We ran LAK with a full core hole on r2SCAN geometries on an O atom (of a hydroxyl; neighbours In at 2.09 Å (which has 5 O), Zn at 2.09 Å (4 O), In at 2.27 Å (6 O); H at 1.001 Å; 1.0 Å from the defect) at interstitial H (charge +1; as a hydroxyl; nearest metals In at 2.4 Å, In at 2.7 Å, Zn at 2.8 Å, Ga at 2.8 Å and In at 2.9 Å) in amorphous InGaZnO4 (remark: such values missed their lab check; a learned potential made the glass) and found that its shift of the onset of the O K-edge absorption (relative to the same atom without the defect) is 2.15 eV and its shift of the centroid of the O K-edge absorption (relative to the same atom without the defect) is 0.99 eV.

We ran r2SCAN+rVV10 on the band of the O-H stretch of OH bonded to Hf and Si (one mode per cell) at the reacting site after the step O-H* + Hf(NEtMe)4 → O-Hf(NEtMe)3* + HNEtMe on α-cristobalite SiO2(101) with 4.9 single silanols per nm² (1.6 nm² cell) (remark: such values missed their lab check in r2SCAN+rVV10; the product may have lower forms) and found that its harmonic wavenumber is 3737 cm-1, its anharmonic wavenumber (Morse estimate) is 3546 cm-1 and its harmonic wavenumber with D in place of H is 2721 cm-1.